Calculated properties

Ga5In4Zn (C2, no. 5) by r2SCAN -> states at the Fermi level per eV per atom of its element (Zn 3d) 0.015, states at the Fermi level per eV per atom of its element (In 5s) 0.11, states at the Fermi level per eV per atom of its element (In 5p) 0.32, states at the Fermi level per eV per atom of its element (Ga 4s) 0.083, states at the Fermi level per eV per atom of its element (Ga 4p) 0.36
MnPd4Al (Cmmm) by r2SCAN -> states at the Fermi level per eV per atom of its element (Mn 3d) 0.15, states at the Fermi level per eV per atom of its element (Pd 4d) 0.18, states at the Fermi level per eV per atom of its element (Al 3p) 0.29